DFT results

* β-N4Si3 (#176), point defect O_N (site 2 of 2), O doping level: 4.17%: DFT-PBE calculated maximum bandgap in the neighbourhood of the Fermi energy 4.273 eV, calculated energy of the lowest unoccupied state relative to the highest occupied state 0.000 eV; vs measured: undoped N4Si3 (amorphous): band gap 5.0 eV (approximate value)
* In2Al5P6As (Cm), neutral Al vacancy (site 5 of 5), 42-atom cell: DFT-PBEsol (remark: doubtful: the moment doesn't fit the electron count, so bands are partly filled on this k-mesh) calculated maximum bandgap in the neighbourhood of the Fermi energy 0.660 eV, calculated energy of the lowest unoccupied state relative to the highest occupied state 0.000 eV
* GeSi7 (#215): LAK calculated maximum bandgap in the neighbourhood of the Fermi energy 0.989 eV, calculated energy of the lowest unoccupied state relative to the highest occupied state 0.989 eV
* Cr2F5 (C2/c), neutral Cu interstitial, 28-atom cell: DFT-PBEsol calculated maximum bandgap in the neighbourhood of the Fermi energy 0.473 eV, calculated energy of the lowest unoccupied state relative to the highest occupied state 0.000 eV
* Sr2ZrSnO6 (I4/m): mBJ calculated maximum bandgap in the neighbourhood of the Fermi energy 5.124 eV, calculated energy of the lowest unoccupied state relative to the highest occupied state 5.124 eV
* GeN4Si2 (#6), point defect V_N (q = 0) (site 7 of 8), 28-atom simulation cell: DFT-HSE06 calculated maximum bandgap in the neighbourhood of the Fermi energy 1.779 eV, calculated energy of the lowest unoccupied state relative to the highest occupied state 0.000 eV
* MoO12W3 (#25), point defect H_i (q = 0), 32-atom simulation cell: HSE06@PBE (remark: doubtful: the cells may differ in a second way, such as a distortion that only some of them made, so their differences needn't come from the stated change) calculated maximum bandgap in the neighbourhood of the Fermi energy 1.689 eV, calculated energy of the lowest unoccupied state relative to the highest occupied state 1.689 eV
* B6P (R-3m), neutral B-on-P antisite, 28-atom cell: DFT-r2SCAN (remark: doubtful: the moment doesn't fit the electron count, so bands are partly filled on this k-mesh) calculated maximum bandgap in the neighbourhood of the Fermi energy 2.267 eV, calculated energy of the lowest unoccupied state relative to the highest occupied state 0.000 eV; vs measured: undoped B6P (R-3m): band gap 3.3 eV (300 K, indirect)
* MoSeTe (P-6m2), neutral Se-on-Te antisite, under -0.75% of biaxial strain in the (0001) plane, 24-atom cell: HSE06@PBE calculated maximum bandgap in the neighbourhood of the Fermi energy 1.027 eV, calculated energy of the lowest unoccupied state relative to the highest occupied state 1.027 eV
* BaMgO6SrTe (#216), point defect N_O, N doping level: 8.33%: DFT-PBEsol calculated maximum bandgap in the neighbourhood of the Fermi energy 1.081 eV, calculated energy of the lowest unoccupied state relative to the highest occupied state 0.000 eV
* Ga2InO6Sc (#146): PW91 calculated maximum bandgap in the neighbourhood of the Fermi energy 2.556 eV, calculated energy of the lowest unoccupied state relative to the highest occupied state 2.556 eV
* W2SSeTe2 (P3m1), neutral Te vacancy (site 2 of 2), 24-atom cell: HSE06@PBE calculated maximum bandgap in the neighbourhood of the Fermi energy 0.725 eV, calculated energy of the lowest unoccupied state relative to the highest occupied state 0.725 eV
* BiGa2Se4 (#126): mBJ calculated maximum bandgap in the neighbourhood of the Fermi energy 2.664 eV, calculated energy of the lowest unoccupied state relative to the highest occupied state 2.664 eV
* MgSe2Zn (#115), point defect Fe_Mg, Fe doping level: 25%: DFT-PBE calculated maximum bandgap in the neighbourhood of the Fermi energy 0.549 eV, calculated energy of the lowest unoccupied state relative to the highest occupied state 0.000 eV
* MoO6W (#103): PW91 calculated maximum bandgap in the neighbourhood of the Fermi energy 0.785 eV, calculated energy of the lowest unoccupied state relative to the highest occupied state 0.785 eV
* Si (#12): DFT-r2SCAN calculated maximum bandgap in the neighbourhood of the Fermi energy 0.423 eV, calculated energy of the lowest unoccupied state relative to the highest occupied state 0.423 eV; vs measured: Si (diamond, Fd-3m): band gap 1.12 eV (300 K)